First-principles data

Crystal  Case  Theory  Mean Gd-O bond length [Å]  Mean Gd-N bond length [Å]  Shortest intermolecular O-H contact [Å]  Shortest intermolecular C-H contact [Å]  Shortest intermolecular C-C contact [Å]
solid Gd(C11H20NO2)3 (C11H20NO2 has SMILES COCCN=C(C)C=C([O-])C(C)(C)C)  molecular crystal, space group P21/c, 4 formula units per primitive cell  rev-vdW-DF2  2.423  2.523  2.29  2.70  3.30